Task: estimate the r2SCAN meta-GGA result for Ba3ScCo2O9 (space group P-3m1, no. 164).
Answer: formation energy -2.3 eV per atom

Q: What does SevenNet-l3i5 (machine-learned potential) give for CoFeBi2O8 (space group Cmmm, no. 65)?
A: The shear modulus (Hill average) is 41.76 GPa, the Young's modulus (Hill average) is 113.3 GPa, the Poisson's ratio (Hill average) is 0.357, the longitudinal speed of sound in a polycrystal is 5.067 km/s, the transverse speed of sound in a polycrystal is 2.390 km/s and the elastic Debye temperature is 345.0 K.

Q: What does r2SCAN meta-GGA give for Zn2SeTe (space group R3m) (R3m order with 38% unlike pairs)?
A: The formation energy is -0.7 eV per atom.

Task: estimate the DFT (PBEsol) result for Ag2TcF6 (space group P-3m1, no. 164) (lattice parameters set to Na2TcF6 values).
Answer: calculated band gap 0.0 eV

Task: estimate the MACE-MPA-0 (machine-learned potential) result for Nb3Mo2Al (space group P4/mmm, no. 123).
Answer: shear modulus (Hill average) 60.25 GPa, Young's modulus (Hill average) 163.0 GPa, elastic constant C11 323.2 GPa, elastic constant C12 129.8 GPa, elastic constant C13 128.3 GPa and elastic constant C33 251.7 GPa

Task: estimate the r2SCAN meta-GGA result for Mg2RuH6 (space group Fm-3m) (-1% uniaxial strain along [111]).
Answer: mean electron effective mass 0.72 electron masses

Q: What does MACE-MPA-0 (machine-learned potential) give for ScNb4Fe5 (space group P4/mmm, no. 123)?
A: The formation energy is -0.1 eV per atom.

Task: estimate the PET-OMAD-S (machine-learned potential) result for La2PdAs2 (space group P63/mmc, no. 194).
Answer: volume 24 Å³ per atom